With DFT-r2SCAN, we obtain for La5Pd2Bi [I4/mcm] a density of states at the Fermi energy including spin-orbit interaction of 0.92 per eV per atom.
Calculations on Ti2Pd8Au [C2/m] with DFT-r2SCAN yield a density of states at the Fermi energy including spin-orbit interaction of 0.58 per eV per atom.
Calculations on Hf3TaC2As2 [P3m1] with DFT-r2SCAN yield a density of states at the Fermi energy including spin-orbit interaction of 0.38 per eV per atom.
With DFT-r2SCAN, we obtain for MnIr4Al3 [Pmmm] a density of states at the Fermi energy including spin-orbit interaction of 0.22 per eV per atom and an atomization energy per atom with SOC of 5.83 eV/atom.
With DFT-r2SCAN, we obtain for Ti3Pt2Zn2 [Cmmm] a density of states at the Fermi energy including spin-orbit interaction of 0.48 per eV per atom and an atomization energy per atom with SOC of 4.54 eV/atom.
With DFT-r2SCAN, we obtain for Hf6MnBi2 [P-62m] a density of states at the Fermi energy including spin-orbit interaction of 0.41 per eV per atom.
Calculations on Ba2Zn2SnGe [P-6m2] with DFT-r2SCAN yield a density of states at the Fermi energy including spin-orbit interaction of 0.19 per eV per atom.
With DFT-r2SCAN, we obtain for Ti6WCo5 [Cmmm] a density of states at the Fermi energy including spin-orbit interaction of 0.48 per eV per atom and an atomization energy per atom with SOC of 5.20 eV/atom.
With DFT-r2SCAN, we obtain for Y3Au4In2 [Amm2] a density of states at the Fermi energy including spin-orbit interaction of 0.58 per eV per atom.
Calculations on Sc3PtAl3Sn2 [P-62m] with DFT-r2SCAN yield a density of states at the Fermi energy including spin-orbit interaction of 0.53 per eV per atom.
With DFT-r2SCAN, we obtain for Au2GaAl [R3m] a density of states at the Fermi energy including spin-orbit interaction of 0.32 per eV per atom.
Calculations on Sc6SnS3 [P21/m] with DFT-r2SCAN yield a density of states at the Fermi energy including spin-orbit interaction of 0.51 per eV per atom.
With DFT-r2SCAN, we obtain for GaHf4S8 [R-3m] a density of states at the Fermi energy including spin-orbit interaction of 0.32 per eV per atom.
Calculations on IrCu4Zn4 [I4/mmm] with DFT-r2SCAN yield a density of states at the Fermi energy including spin-orbit interaction of 0.33 per eV per atom and an atomization energy per atom with SOC of 3.20 eV/atom.
With DFT-r2SCAN, we obtain for ReAl12 [Im-3] a density of states at the Fermi energy including spin-orbit interaction of 0.19 per eV per atom.
Calculations on Hf3Zr2As2 [C2/m] with DFT-r2SCAN yield a density of states at the Fermi energy including spin-orbit interaction of 0.73 per eV per atom.